compound, symmetry, system, method, remark, result
Pb3SnS4, R-3m, "+2.4% biaxial strain in the (0001) plane, other dimensions held", DFT-r2SCAN, -, "energy relative to the unstrained cell 11.53 meV/atom; mean in-plane stress, positive in tension 2.807 GPa"
Sr2Al2Si2P5N, "P1, #1", -, vdW-DF3-opt1, doubtful: it includes the strain energy of another functional's geometry, energy of formation -0.75 eV per atom
Sr3Sc2O5S, "P4/mmm, #123", +0.75% biaxial strain parallel to (001), PET-MAD-S 1.6 (machine-learned potential), -, "energy relative to the unstrained cell 1.295 meV/atom; mean in-plane stress, positive in tension 1.701 GPa"
CsBaAs, P4/nmm, -, DFT (LDA), -, energy of formation -0.93 eV per atom
Li2CaMg3Au6, "Cmmm, #65", -, optB88-vdW, doubtful: it includes the strain energy of another functional's geometry, energy of mixing from CaMgAu2 and LiMgAu2 in the P4/mmm structure 27.78 meV/atom
LaZnGa2, "R-3m, #166", -, DFT-r2SCAN, -, lowest optical phonon at the zone centre (negative if imaginary) 79.35 cm⁻¹
Mg4Se3Te, "Cm, #8", uniaxially strained by -0.5% along [010], DFT-PBEsol, -, volume 27.8 Å³ per atom
NbW2Mo, "Fm-3m, #225", -, r²SCAN-L, -, volume 16.4 Å³ per atom
BeCd4Se5, I-4, -, PBEsol+D3(BJ), -, hole mass (harmonic mean over directions) 0.210 m_e
LaZn4Si3, "P4/mmm, #123", -, PET-OMat-S (machine-learned potential), -, shear modulus (Hill average) 37.58 GPa; Young's modulus (Hill average) 97.14 GPa; elastic constant C11 115.4 GPa; elastic constant C12 55.65 GPa; elastic constant C13 59.94 GPa; elastic constant C33 121.3 GPa
SrPb3S4, "R-3m, #166", uniaxially strained by +1% along [1-100], DFT-r2SCAN, doubtful, mean electronic relative permittivity 9.123; long-wavelength refractive index (mean over directions) 3.020
NaCuAl2Se4, "I-4, #82", -, DFT-PBEsol, -, elastic constant C33 61.32 GPa; elastic constant C44 19.42 GPa; Poisson's ratio (Hill average) 0.370; longitudinal speed of sound in a polycrystal 4.292 km/s; transverse speed of sound in a polycrystal 1.949 km/s; elastic Debye temperature 228.0 K